Compound  Symmetry  Case  Method  Remark  Formation enthalpy [eV]  measured
tetragonal ordered Li3OCl0.5Br0.5  P4/mmm, #123  neutral Cl-on-Br antisite, 40-atom cell, from the pure elements  WC  doubtful: it includes the strain energy of another functional's geometry  -0.4  -
hexagonal NbTiS4  P-6m2, #187  neutral Nb-on-Ti antisite, 24-atom cell, from the pure elements  PBE+D3(BJ)  -  0.6  -
rhombohedral ZnSnN2  R3m, #160  neutral Zn-on-Sn antisite, 28-atom cell, from the pure elements  GGA-PBE  -  0.9  -
Pt2Si3  P63/mmc  neutral Pt-on-Si antisite (4-fold site), 30-atom cell, Si-rich  GGA-PBE  -  1.6  -
trigonal Al3PAs2  P3m1, #156  neutral P-on-Al antisite (next to 1 As and 3 P), under +1.2% of biaxial strain in the (0001) plane ({111} on the underlying cubic axes), 24-atom cell, from the pure elements  PET-OMat-S (machine-learned potential)  -  2.7  -
rhombohedral In  R-3m, #166  neutral lattice vacancy, 27-atom cell, from the pure elements  LDA  doubtful  0.5  In (I4/mmm): vacancy formation energy 0.48 eV (monovacancy, trapping model analysis, positron annihilation)
trigonal ordered W0.5Mo0.5S1.5Te0.5  P3m1, #156  neutral S-on-Te antisite, 24-atom cell, from the pure elements  r2SCAN+D3(BJ)  -  -1.6  -
trigonal Hf3TaSe7Te  P3m1, #156  neutral Se vacancy (site 2 of 7), 36-atom cell, from the pure elements  rev-vdW-DF2  doubtful: it includes the strain energy of another functional's geometry  2.8  -